Calculated properties

## CuIr2Ba (space group R3m)
r2SCAN+rVV10 results
average volume per atom: 22 A^3/atom